Computed values

| crystal | space group | theory | remark | heat of formation [eV per atom] |
|---|---|---|---|---|
| CdHgSnSe4 | I-4 | PBE | - | -0.4 |
| SnCSi2Te8 | P3m1 | revPBE+D3(BJ) | doubtful: it includes the strain energy of another functional's geometry | 0.8 |